optB86b-vdW predicts that a parallel bilayer of boron phosphide in Ab Bc stacking (site order: bottom to top, uppercase = anion) (remark: not checked against measurements) has a vdW gap d_vdW (atomic plane to atomic plane) of 3.613 Å, an electrostatic potential jump from the vacuum below to the vacuum above of 157.4 mV, an interlayer shear phonon frequency with the layers treated as rigid of 32.2 cm⁻¹, a wavenumber of the rigid-layer breathing mode of 70.9 cm⁻¹ and a ΔV (electrostatic potential averaged over atomic sites, top layer − bottom layer) of 156.6 mV. r2SCAN+rVV10 predicts that a bilayer of H-MoSeTe (Se-Mo-Te from the bottom) in AbA BcB stacking (site order: bottom to top, uppercase = anion) has a vdW gap d_vdW (atomic plane to atomic plane) of 3.376 Å, an interlayer shear phonon frequency with the layers treated as rigid of 16.1 cm⁻¹ and a wavenumber of the rigid-layer breathing mode of 26.1 cm⁻¹. optB86b-vdW predicts that parallel AbC AbC-stacked bilayer ZnI2 (CdI2-type) (site order: bottom to top, uppercase = anion) (remark: not checked against measurements; sensitive to the choice of valence shells) has a vdW gap d_vdW (atomic plane to atomic plane) of 3.494 Å. optB86b-vdW gives 2L WSSe (SeWS–SWSe, AbA BcB stacking) (+4% equibiaxial strain, bottom-up stacking notation, uppercase anions) (remark: not checked against measurements; sensitive to the choice of valence shells) a vdW gap d_vdW (atomic plane to atomic plane) of 2.977 Å. rev-vdW-DF2 gives a bilayer of HfSSe (S-Hf-Se from the bottom) on HfSSe (Se-Hf-S from the bottom) in AcB CbA stacking (site order: bottom to top, uppercase = anion) (remark: not checked against measurements; sensitive to the choice of valence shells) a vdW gap d_vdW (atomic plane to atomic plane) of 3.095 Å. optB86b-vdW predicts that bilayer H-WTe2 with 3R-type AbA BcB stacking (site order: bottom to top, uppercase = anion) (remark: not checked against measurements; sensitive to the choice of valence shells) has a vdW gap d_vdW (atomic plane to atomic plane) of 3.471 Å. r2SCAN+rVV10 gives a van der Waals heterobilayer of ZnBr2 (CdI2 structure) on SnS2, antiparallel, in AbC AcB stacking (atomic planes listed from the bottom, A/B/C for anions, layers strained to share one in-plane unit cell) (remark: not checked against measurements) a vdW gap d_vdW (atomic plane to atomic plane) of 3.199 Å, an electrostatic potential jump from the vacuum below to the vacuum above of 100.9 mV, an interlayer shear phonon frequency with the layers treated as rigid of 15.5 cm⁻¹, a wavenumber of the rigid-layer breathing mode of 29.8 cm⁻¹ and an electron transfer between the layers (positive when the upper layer gains electrons) of -2.98 ×10¹² cm⁻². rev-vdW-DF2 predicts that α-In2Se3-structured bilayer Al2Se3 with cation coordination 4-6-6-4 and site sequence AbBcA BaCcB from bottom to top (site order: bottom to top, uppercase = anion) (remark: not checked against measurements; sensitive to the choice of valence shells) has a vdW gap d_vdW (atomic plane to atomic plane) of 3.224 Å. DFT-LDA gives an AbbA BaaB In2SeTe homobilayer of GaSe-type layers, sequence Se-In-In-Te / Te-In-In-Se from the bottom up (site order: bottom to top, uppercase = anion) (remark: not checked against measurements) a vdW gap d_vdW (atomic plane to atomic plane) of 3.172 Å, an interlayer shear phonon frequency with the layers treated as rigid of 13.3 cm⁻¹ and a wavenumber of the rigid-layer breathing mode of 24.3 cm⁻¹. r2SCAN+rVV10 predicts that a bilayer of GaSe-type GaInS2 (S-Ga-In-S from the bottom) on HfSe2 in AbC AbbA stacking (atomic planes listed from the bottom, A/B/C for anions, layers strained to share one in-plane unit cell) (remark: not checked against measurements) has a vdW gap d_vdW (atomic plane to atomic plane) of 3.094 Å, an electrostatic potential jump from the vacuum below to the vacuum above of -365.4 mV, an interlayer shear phonon frequency with the layers treated as rigid of 15.7 cm⁻¹, a wavenumber of the rigid-layer breathing mode of 27.3 cm⁻¹ and an electron transfer between the layers (positive when the upper layer gains electrons) of 0.10 ×10¹² cm⁻². optB86b-vdW predicts that a bilayer of GaSe-type Ga2SSe (S-Ga-Ga-Se from the bottom) in AbbA BccB stacking (site order: bottom to top, uppercase = anion) (remark: not checked against measurements; sensitive to the choice of valence shells) has a vdW gap d_vdW (atomic plane to atomic plane) of 3.164 Å. rev-vdW-DF2 gives an AbbA BaaB In2SSe homobilayer of GaSe-type layers, sequence Se-In-In-S / S-In-In-Se from the bottom up (site order: bottom to top, uppercase = anion) (remark: not checked against measurements; sensitive to the choice of valence shells) a vdW gap d_vdW (atomic plane to atomic plane) of 2.951 Å. r2SCAN+rVV10 predicts that a vdW heterobilayer (top layer MgCl2, bottom layer SnS2, 0° twist, AbC AbC stacking) (atomic planes listed from the bottom, A/B/C for anions, layers strained to share one in-plane unit cell) (remark: not checked against measurements) has a vdW gap d_vdW (atomic plane to atomic plane) of 3.146 Å, an electrostatic potential jump from the vacuum below to the vacuum above of 95.3 mV, an interlayer shear phonon frequency with the layers treated as rigid of 18.5 cm⁻¹, a wavenumber of the rigid-layer breathing mode of 36.8 cm⁻¹ and an electron transfer between the layers (positive when the upper layer gains electrons) of -2.53 ×10¹² cm⁻². optB86b-vdW predicts that a parallel bilayer of H-WTe2 on GaS in AbbA BcB stacking (atomic planes listed from the bottom, A/B/C for anions, layers strained to share one in-plane unit cell) (remark: not checked against measurements; sensitive to the choice of valence shells) has a vdW gap d_vdW (atomic plane to atomic plane) of 3.363 Å. rev-vdW-DF2 gives a van der Waals heterobilayer of ZnBr2 (CdI2 structure) on ZrS2, antiparallel, in AbC AcB stacking (atomic planes listed from the bottom, A/B/C for anions, layers strained to share one in-plane unit cell) (remark: not checked against measurements; sensitive to the choice of valence shells) a vdW gap d_vdW (atomic plane to atomic plane) of 3.095 Å. optB86b-vdW predicts that AbC AcB-stacked ZrSSe on SnS2, with ZrSSe ordered S-Zr-Se from the bottom (atomic planes listed from the bottom, A/B/C for anions, layers strained to share one in-plane unit cell) (remark: not checked against measurements; sensitive to the choice of valence shells) has a vdW gap d_vdW (atomic plane to atomic plane) of 3.018 Å.